amorphous indium gallium zinc oxide with an atomic ratio of In:Ga:Zn = 2:1:1, O atom (bonded to 2 In and 1 Zn; 2.87 Å from the defect) at interstitial H (charge +1; as a hydroxyl; nearest metals Zn at 2.5 Å, Ga at 2.5 Å, In at 2.6 Å, Ga at 2.7 Å and In at 2.8 Å) by DFT-r2SCAN (remark: such values missed their lab check; a learned potential made the glass) => ¹⁷O quadrupole coupling constant (C_Q) 5.15 MHz, asymmetry η$_Q$ of the quadrupole coupling tensor 0.62
MoOCl$_4$* → MoOCl$_3$* + Cl* on Mo(321) already carrying 10.8 × 10¹⁴ O adatoms/cm², cell cross-section 1.11 nm^2 by harmonic transition-state theory on r²SCAN+rVV10//rev-vdW-DF2 (remark: the same calculation in rev-vdW-DF2 missed its lab check on clean surfaces' barriers; the layer rearranges into a higher form than its reference, and a lower one may exist; it may split as it lands; the barrier may be too high, as the path starts above the reactants' lowest state; may be too fast, as any rise to the separated fragments isn't counted) => log10 of the forward rate constant in s⁻¹ at 200 °C 3.4, log10 of the forward rate constant in s⁻¹ at 300 °C 5.1, log10 of the forward rate constant in s⁻¹ at 400 °C 6.2
a-GaZnO (Ga:Zn = 2:1), Ga atom (neighbours O at 1.84, 1.89 and 1.89 Å; nearest metal Ga at 3.03 Å; 1.77 Å from the defect) with the most spin in its sphere at an O vacancy (charge +1; the missing O was bonded to 3 Ga; nearest metals Ga at 1.8 Å, Ga at 1.8 Å, Ga at 2.6 Å, Ga at 3.5 Å and Ga at 3.5 Å) by HSE06 on r²SCAN geometries (remark: a learned potential made the glass; this form is never the stable one in HSE06) => s contribution to the local spin moment in the PAW sphere 0.127 electrons, l = 1 projected spin population in the atom's PAW augmentation sphere 0.110 electrons, d spin density integrated over the atom's PAW sphere 0.009 electrons
TiAl (titanium aluminide) (P4/mmm), freestanding [001]-oriented nanowire, 0.78 nm in diameter,, indices of the four-atom cell, 12 atoms per repeat, as Al6Ti6 by RPBE on rescaled r²SCAN geometries (remark: this method missed its lab check on elements' work functions) => electron work function 3.33 eV
a-InGaO (In:Ga = 3:1), In atom (bonded to 6 O; 3.87 Å from the defect) at interstitial H (charge -1; as H on metal; nearest metals In at 1.8 Å, In at 1.9 Å, Ga at 3.1 Å, In at 3.2 Å and In at 3.4 Å) by DFT-r2SCAN (remark: not checked against measurements; a learned potential made the glass; usually not the lowest form at this charge; includes a lasting rearrangement of the glass; without the cell's charged background, about 0.2 eV higher per unit of positive charge; with the core hole its sign may differ) => In 1s XPS binding energy shift (initial-state approximation) referenced to the mean of all In sites in the defect-free film -0.44 eV, initial-state contribution to the In 1s binding energy shift, referenced to the same atom with no defect present -0.24 eV
an O vacancy in amorphous In-Ga-Zn oxide (In:Ga:Zn = 2:3:1), 174-atom sample no. 3 by HSE06 (relaxed in HSE06) (remark: a learned potential made the glass; not checked against measurements; the RPA puts such levels lower in energy) => thermodynamic (+2/0) level measured downwards from the conduction band minimum, with the site optimized separately for each charge state -0.01 eV
rutile TiO$_2$ supercell (16 formula units) with 1 Ca substituting for Ti and 2 F for O, lowest in energy of the arrangements tried, relaxed to σ$_{ij}$ = 0, P1 space group, indexed on the ideal rutile cell with a ≤ b by PBEsol on r²SCAN+rVV10 geometries (remark: this method missed its lab check; the rutile cell can't hold a distortion that may lower it) => electronic contribution to the permittivity along a 6.57, high-frequency dielectric constant along b 6.53, high-frequency dielectric constant along c 7.66
α-quartz silica (P3$_2$21), H interstitial paired with a F interstitial, charge -1, spin 1/2, about C1 symmetry, nucleus: H with 1 Si at 2.18 Å and 3 O at 2.29 to 2.43 Å, part of the defect and with the most spin by PBEsol on HSE06 geometries (remark: this charge is never the stable one) => ¹H Fermi contact coupling 1288 MHz, T(¹H) (A∥ = A$_{iso}$ + 2T) 3.16 MHz, Voronoi spin population of the atom 0.769 electrons